Calculated properties

Q: What does rVV10 give for monoclinic Si$_{2}$H$_{6}$Zn (space group P2$_{1}$/c, monoclinic)?
A: The electron effective mass is 0.55 m_e.

Q: What does HSE06 hybrid DFT give for monoclinic Ca$_{4}$SbBr$_{5}$ (space group C2/m, monoclinic) (+3% uniaxial strain along [010], other dimensions held) (remark: doubtful)?
A: The hole mass (harmonic mean over directions) is 0.625 m_e.